GGA-PBEsol run on Sn3GaN (space group Cmcm) finished: density of electronic states g(E) within roughly 0.2 eV on either side of the Fermi level = 0.387 states/eV per atom
GGA-PBEsol run on Mo2Ni (space group I4/mcm) finished: density of electronic states g(E) within roughly 0.2 eV on either side of the Fermi level = 1.043 states/eV per atom
GGA-PBEsol run on Ta₄RuAu (space group P4/mmm) finished: density of electronic states g(E) within roughly 0.2 eV on either side of the Fermi level = 0.959 states/eV per atom
r2SCAN meta-GGA run on MoSnS₂Se₂ (space group C2/m), constrained to the HfSnS₂Se₂ lattice finished: density of electronic states g(E) within roughly 0.2 eV on either side of the Fermi level = 0.391 states/eV per atom